DFT results

Ba₂SnPbO₆ [Fm3̄m, #225] was studied in r2SCAN+rVV10 (remark: doubtful: it includes the strain energy of another functional's geometry), where its E_form equals -2.30 eV/atom.
Hg3Zn5Se8 [P3m1] was studied in Stillinger-Weber (force field), where its minimum optical phonon frequency ω_min at the Γ point (imaginary modes negative) equals 19.87 cm⁻¹.